e + Cu(O$_2$CH)$_2$ → O$_2$CH + Cu(O$_2$CH)+ + 2e (dissociative ionization, gas phase) by r2SCAN-D4//ωB97X-D3(BJ) (remark: not checked against measurements) → minimum energy thermochemically required for the reaction at 0 K 12.34 eV
threefold-coordinated Si with a dangling bond and three Si neighbours near the interface of SiO$_2$ with Si$_{0.75}$Ge$_{0.25}$(001) pseudomorphically strained to Si, 0.8 Å into the Si0.75Ge0.25 from interface 2, total charge 0, reaction: Si• + H2O → Si-OH + H by RPBE (remark: one path at one site in one model; the bonds that change differ from those named; the released atom ends up bonded, not free; not checked against measurements) → back-reaction barrier, E$_b$,rev 0.80 eV
α-quartz SiO2 (P3221), C on Si's site next to Zr on Si's site, charge 0, atom: C with 4 O at 1.36 to 1.41 Å, part of the defect by HSE06 ΔSCF on r2SCAN geometries (remark: such values missed their lab check) → ΔE$_B$(C 1s) relative to C_Si (q = 0) -0.58 eV
unimolecular gas-phase decomposition of RhCl(CO) to RhCl + CO by CCSD(T)//ωB97X-D3(BJ) (remark: not checked against measurements; a ground state's spin is unsure) → bond dissociation energy (BDE) at 0 K 1.95 eV
CH$_2$NH* on Mo(110) by RPBE//rev-vdW-DF2 (remark: the same calculation in rev-vdW-DF2 missed its lab check) → energy of adsorption (negative = exothermic) -1.77 eV, formation energy referenced to gas-phase CH$_4$, NH$_3$ and H$_2$ 0.69 eV
single Fe atom on free-standing graphene with a six-atom vacancy (one ring removed) whose 6 edge atoms are each terminated by one H by r2SCAN+rVV10 (remark: not checked against measurements; a lower path may be missing) → E$_b$ for penetration through the sheet, from the landing site 1.31 eV
aluminium nitride, aluminum-site rhenium, direction-averaged, at a neutral defect density of 1e20 cm^-3 by PBEsol (partly with r2SCAN force constants) + T-matrix and Boltzmann transport (remark: the same calculation in r2SCAN missed its lab check) → LTC at room temperature with the defect modelled solely by its mass difference ΔM 112 W/mK, lattice thermal conductivity κ$_L$ at room temperature including only the force-constant perturbation of the defect 181 W/mK
a-In–Ga–Zn–O with cation ratio In:Ga:Zn = 3:1:1, O atom (bonded to 3 In and 1 Zn; 3.58 Å from the defect) at interstitial H (charge -1; as a hydroxyl; nearest metals Zn at 2.5 Å, Ga at 2.5 Å, Zn at 2.5 Å, In at 2.6 Å and In at 2.8 Å) by r2SCAN (remark: such values missed their lab check; a learned potential made the glass; it may ionize in a larger cell; metals trap two of the electrons, and in HSE06 such forms are almost never as stable as charge +1; includes a lasting rearrangement of the glass; the sign means little, as η is near 1) → ¹⁷O quadrupolar coupling constant C_Q -2.46 MHz, η (EFG) 0.98
NH3 adsorbed on Si(100)-(2×1), with one OH and one H on each dimer, and every OH on the same side of the row, coverage 0.85 per nm², intact by ωB97M-V//r2SCAN+rVV10 (remark: not checked against measurements) → adsorption energy, defined as E(adsorbate/surface) − E(surface) − E(free adsorbate) -0.63 eV
reaction MoI4* + Si* → MoI3* + SiI* on Si-terminated hexagonal MoSi2(10-11) by rev-vdW-DF2 (remark: this method missed its lab check; the surface itself rearranges; a lower path, on which other bonds change too, may exist) → activation energy E$_a$ (reference: reactants adsorbed separately) 0.73 eV
wurtzite ZnO (P63mc), Nb on Zn's site, charge +3, no free-carrier scattering, 1e20 defects/cm³, averaged over directions by HSE06 (partly with r2SCAN force constants) + T-matrix and Boltzmann transport (remark: the same calculation in r2SCAN missed its lab check on dopants that give free carriers; the change in the bonds probably reaches beyond the atoms calculated) → LTC at room temperature with the defect modelled solely by its mass difference ΔM 51.1 W/mK
isolated neutral Rh–Re atom pair, lowest-energy electronic solution found, interaction potential in units of the bare nucleus–nucleus Coulomb energy by scalar-relativistic r2SCAN (remark: not checked against measurements) → screening function φ(0.9 Å) 0.00723, screening function φ(1 Å) 0.00478
hexagonal lanthanum sesquioxide (P-3m1, trigonal), nitrogen-nitrogen pair ($\mathrm{N_{O}}$–$\mathrm{N_{O}}$), lowest formation energy configuration for each q by HSE06 (remark: the supercell may bias an open shell's anisotropy; not checked against measurements) → (+3/+2) charge transition level above the VBM at -1.5% hydrostatic volume change 2.395 eV, (+3/+2) charge transition level above the VBM at +1.5% hydrostatic volume change 2.377 eV, Fermi level above E$_V$ at which the stable charge state changes between +3 and +2, with -2% biaxial strain in the (001) plane 2.521 eV, Fermi level above E$_V$ at which the stable charge state changes between +3 and +2, with +2% biaxial strain in the (001) plane 2.174 eV, thermodynamic transition level (+3/+2) relative to the valence band maximum, uniaxial stress along [100] giving -1% strain, energetically preferred orientation 2.410 eV, thermodynamic transition level (+3/+2) relative to the valence band maximum, uniaxial stress along [100] giving +1% strain, energetically preferred orientation 2.382 eV
a-In-Ga-O (In:Ga = 3:1) containing an H_i defect, H in a hydroxyl, charge state q = -1, hydroxyl O attached to Ga at 1.95 Å and to In at 2.16 Å, next O 1.54 Å from this H by r2SCAN (remark: a learned potential made the glass; this method's wavenumbers just missed their lab check) → harmonic O–H bond-stretching wavenumber 2714 cm⁻¹, O-H bond length 1.015 Å, Bader charge of H 0.61 e
gaseous Hf(NEtMe)4, name: tetrakis(ethylmethylamido)hafnium (TEMAH) by r2SCAN-D4//ωB97X-D3(BJ) (remark: not checked against measurements) → IP_vert 6.58 eV, adiabatic ionization energy (AIE) 6.50 eV
cyclo[C(CH$_2$CH$_3$)CHCH(O)CHCH]* → cyclo[C(CHCH$_3$)CHCH(O)CHCH]* + H* on Ru(10-11) by optB88-vdW//rev-vdW-DF2 (remark: the same calculation in rev-vdW-DF2 missed its lab check) → activation energy (E$_a$) relative to the adsorbed reactant state 0.20 eV
Br-atom loss on electron ionization of gaseous SiFClBr$_2$ (products: SiFClBr⁺ + Br + 2 e⁻) by CCSD(T)//ωB97X-D3(BJ) (remark: not checked against measurements) → minimum energy thermochemically required for the reaction at 0 K 11.97 eV
O-site vacancy in amorphous quaternary In–Ga–Zn–O, In:Ga:Zn = 2:1:2, number of atoms: 161, sample index: 5 by r2SCAN + transition-state theory (remark: a learned potential made the glass; not checked against measurements; corrected for the glass's own relaxation) → diffusion activation energy of the defect (charge state +2, 100–400 °C) 1.49 eV, base-10 logarithm of the diffusivity prefactor D$_0$ in cm²/s in the +2 charge state, 100–400 °C -3.1
gaseous Ni(CO)2(PMe3)⁺, doublet, cation of: dicarbonyl(trimethylphosphine)nickel by ωB97X-D3(BJ) → maximum Hirshfeld spin population on a single CO ligand 0.03, spin population on PMe₃ (Hirshfeld) 0.04
gas-phase dissociative ionization e⁻ + Hf(NMe2)2 → Hf(NMe2) + NMe2⁺ + 2 e⁻ by PBE0-D3(BJ)//ωB97X-D3(BJ) (remark: not checked against measurements; a ground state's spin is unsure; the ion is taken intact, though it has a lower isomer) → minimum energy thermochemically required for the reaction at 0 K 12.50 eV
amorphous In-Zn oxide (In:Zn = 1:1), In atom (bonded to 6 O; 3.78 Å from the defect) at interstitial H (charge -1; as H on metal; nearest metals In at 2.0 Å, In at 2.0 Å, Zn at 2.8 Å, In at 2.9 Å and In at 3.8 Å) by r2SCAN (remark: such values missed their lab check, which had only other elements; a learned potential made the glass; usually not the lowest form at this charge; the sign means little, as η is near 1) → nuclear quadrupole interaction constant C_Q(¹¹⁵In) 249 MHz, η (EFG) 0.98
cubic elemental rhodium (Fm-3m, cubic), [11-2]-oriented open step edge on the (111) face, Rh atom coordinated by 11 atoms within 3.20 Å, non-reconstructed (465) vicinal with single-height steps separating terraces of width 13.3 Å by PBEsol → outward relaxation perpendicular to the vicinal surface relative to the bulk-terminated position 0.03 Å, mean bond strain with respect to the bulk crystal -0.2 %, centre of the occupied d band (ε$_d$ − E$_F$) -2.93 eV
tetragonal BaTiO3 (P4mm), Cr on Ti's site by HSE06 (remark: the perfect host is probably unstable at 0 K) → distance between Cr and its nearest neighbor O in the -1 charge state 1.96 Å, off-centre displacement of the Cr atom at charge -1 0.08 Å
unrelaxed (coherent) Si$_{0.75}$Ge$_{0.25}$(001)-(2×1) layer with the in-plane lattice of Si, −1.0% strain, H-terminated surface, reaction Si3H8(g) + H* → SiH3* + Si2H6(g) (exchange with a surface group; the molecule's Si atom gives one of its own H atoms to the leaving group, and takes the surface's) at a surface Si atom, surface supercell of 2.36 nm² by ωB97M-V//r2SCAN+rVV10 (remark: not checked against measurements; one random arrangement of the alloy) → reactant adsorption energy (negative if bound) -0.61 eV, energy of the separated products relative to the separated reactants -0.27 eV, reaction energy to the adsorbed product state, referenced to the separated reactants, before desorption -0.61 eV, desorption energy of the gas-phase product 0.35 eV
gas-phase ion-pair formation e⁻ + GeCl3(Me-amd) → GeCl2(Me-amd)⁺ + Cl⁻ + e⁻, Me-amd: N,N'-dimethylacetamidinato by B2GP-PLYP-D3(BJ)//ωB97X-D3(BJ) (remark: not checked against measurements) → minimum energy thermochemically required for the reaction at 0 K 6.03 eV
a free-standing (011) film of 8 cation layers cut from polar orthorhombic (Pca21) HfO2, polar axis c, at +1.5% biaxial strain, bare by r2SCAN+rVV10 (remark: this method missed its lab check; it may have no barrier to the lower form; only metastable) → deviation of the cation interplanar spacing d_7,8 from its bulk value (planes indexed from the surface with positive polarization charge) -20.3 %
TiSi2 (Cmcm), randomly placed Ti vacancies, 3.0 per 100 lattice sites, or 9% of the Ti sites by LDA on PBEsol geometries → N(E$_F$) 0.27 states/(eV atom)
GaN(10-10) with full NH$_2$ coverage of the surface Ga sites and full H coverage of the surface N sites (one per site), reaction N-H* + GaMe3 → N-GaMe2* + CH4 (first ligand exchange), surface supercell of 0.99 nm² by RPBE//r2SCAN+rVV10 (remark: r2SCAN+rVV10 missed its lab check on barriers; a higher saddle may lie on the way) → ΔE‡ (from the adsorbed state) 1.34 eV, transition state energy with respect to the isolated reactants 1.49 eV, reverse barrier height with respect to the products in their adsorbed state 1.92 eV, maximum uphill energy along the full pathway through desorption, from any state to any later one 1.49 eV
a-Si$_3$N$_4$ surface bearing 4.3 NH$_2$ groups and 4.3 NH groups per nm², reaction [C5H7O2]* + Mo(NMe2)4 → NMe2* + [C5H7O2]Mo(NMe2)3 (Mo(NMe2)4 = tetrakis(dimethylamido)molybdenum) at a full inhibitor layer of acetylacetone (enol) (bound by Hacac + NH2* → C5H7O2* + NH3; 3.4 per nm²), 1.16 nm² surface unit cell, gas-phase pressure of 10 Pa by transition-state theory on HSE06-D3(BJ)//r2SCAN+rVV10 (remark: not checked against measurements; from a constrained structure, not a true saddle; its edge-sharing tetrahedra may be unusually reactive; one patch of a glass that a learned potential made; the final products' energy is unknown; the slab has a lower form; with estimated vibrations) → lg(r$_{net}$ / s⁻¹) per site, competing pathways excluded, T = 150 °C -65.7, lg(r$_{net}$ / s⁻¹) per site, competing pathways excluded, T = 250 °C -53.7, lg(r$_{net}$ / s⁻¹) per site, competing pathways excluded, T = 350 °C -45.5
single B-for-Si substitution 5.0 Å under the mixed Ni–Si termination of NiSi(010), crystal axes b, a, c in order of increasing length by BEEF-vdW on rescaled rev-vdW-DF2 geometries (remark: the same calculation in rev-vdW-DF2 missed its lab check on pure metals) → substitution energy E$_{sub}$ with BH$_3$ gas minus 3/2 H$_2$ as the B reservoir and solid Si as the Si reservoir 0.31 eV
SiOCH$_3$* -> CH$_3$O* + Si* on NbSi$_2$(10-12) with Si termination by RPBE//rev-vdW-DF2 → activation energy (E$_a$) relative to the adsorbed reactant state 1.14 eV
clean Ge(001)-(2×1) apart from the reaction site, reaction PH2* → PH* + H* (decomposition of an adsorbed fragment; the group's H moves to a surface Ge atom that is three or more bonds from its site, and its P atom bonds to a surface Sn atom that is bonded to its site) at the two atoms of one dimer (Ge-PH2 and Sn-H), surface supercell of 2.56 nm² by RPBE//r2SCAN+rVV10 (remark: not checked against measurements) → reaction energy, E(products) − E(reactants) 0.19 eV